First-principles data

[rev-vdW-DF2] Pb2Sc2Se5 in P-3m1, no. 164, I-for-Se substitution (next to 3 Sc), 1 in 20: lattice parameter a = 4.017 Å, unit cell dimension c = 17.19 Å, mean dopant-site bond length (CN = 3) = 2.955 Å, lattice volume change on a per-atom basis = 0.934 %
[PBEsol] GeSi2 in P-3m1, no. 164, Sb-for-Ge substitution, 1 in 8: lattice parameter a = 3.925 Å, unit cell dimension c = 9.569 Å, mean dopant-site bond length (CN = 4) = 2.588 Å, lattice volume change on a per-atom basis = 1.365 %
[PBE] (11-20)-oriented WCo surface in P-6m2, no. 187, 5.4 Å film: net magnetic moment μ = 0.32 Bohr magnetons per atom
[r2SCAN] ordered Ga0.8Al0.2P0.8As0.2 in Cm, no. 8: mean bond length at the Ga site for 4-fold coordination = 2.379 Å
[rigid-ion Morse (force field)] SnSiO4 in P2: volume per atom = 16.7 A^3/atom
[PBE+D3(BJ)] (110)-oriented ordered HgSe0.5Te0.5 surface in Pmc21, no. 26, 11.6 Å film: electron affinity = 4.70 eV
[PBE] Sn2GeSeTe2 in P3m1, no. 156: theoretical minimum direct band gap = 0.376 eV
[LDA] NbOI2 in C2, sheet, 1 layer (remark: doubtful): E_f = -1.76 eV per atom
[PBEsol] HfTiWVO8 in Pm, no. 6: mean bond length at the Ti site for 5-fold coordination = 1.896 Å, mean bond length at the W site for 5-fold coordination = 1.929 Å
[EAM (force field)] (100)-oriented PdAu3 surface in I4/mmm, no. 139, 8.1 Å film: surface energy per unit area = 1.17 J m⁻²
[LDA] NbWO4 in Cmmm, no. 65 (remark: doubtful: it includes the strain energy of another functional's geometry): E_f = -2.63 eV per atom
[r²SCAN+rVV10] ScSbSeTe2, neutral Se antisite on the Sb site in a sheet, 35-atom cell, from the pure elements (remark: doubtful: it includes the strain energy of another functional's geometry): formation energy E_f = 1.74 eV
[PBEsol] ordered YSc0.5In0.5N2 in R3m, no. 160: VRH shear modulus G = 109.2 GPa, Young's modulus (Voigt–Reuss–Hill average) = 273.0 GPa, stiffness matrix element C11 = 345.9 GPa, stiffness matrix element C12 = 108.5 GPa, stiffness matrix element C13 = 96.70 GPa
[PBE] (110)-oriented ordered SrSe0.5S0.5 surface in P4/mmm, no. 123, 15.5 Å film: surface energy per unit area = 0.35 J m⁻²
[PBEsol+D3(BJ)] (11-20)-oriented ordered GaP0.5As0.5 surface in P3m1, no. 156, 3.9 Å film: ionization potential = 5.57 eV
[PBE+U] (0001)-oriented 1T-Li2MnO2 surface, 5.2 Å film: maximum spin magnetic moment on a single atom = 4.499 Bohr magnetons
[PBEsol] InBi in P63/mmc, (10-10) surface, 3.6 Å film: surface energy per unit area = 0.39 J m⁻²
[MACE-MPA-0+D3(BJ) (machine-learned potential)] ZnScGaO4 in Imma, no. 74: compression modulus = 174 GPa
[r2SCAN] (11-20)-oriented PtAu surface in P-6m2, no. 187, 7.0 Å film (remark: doubtful): D(E) averaged from about 0.2 eV below to about 0.2 eV above EF = 0.647 states/eV per atom
[PBE] Cs2LiCl3 in P21/m, no. 11, Se-for-Cl substitution (7-fold site), 1 in 12: lattice parameter a = 4.259 Å, unit-cell edge length b = 8.030 Å, unit cell dimension c = 11.99 Å, average nearest-neighbor distance at the doped site = 2.560 Å, lattice volume change on a per-atom basis = 2.041 %
[LDA] (0001)-oriented β-Si3N4 surface in P63/m, no. 176, 5.9 Å film: electron affinity = 4.14 eV; vs measured: Si3N4 (amorphous): electron affinity = 2.1 eV
[PBE] TiVSiGe in Pmm2, no. 25: compression modulus = 142 GPa
[PBE] (100)-oriented ordered W0.5Mo0.5Si2 surface in C2/m, no. 12, 7.9 Å film: surface energy per unit area = 2.34 J m⁻²
[PBE] (001)-oriented ordered Mg0.5Zn0.5O surface in I41/amd, no. 141, 6.5 Å film: mean nearest-neighbour (NN) spacing = 2.123 Å, slab thickness d between the centres of the outermost atoms = 4.430 Å, shortest interatomic distance = 2.087 Å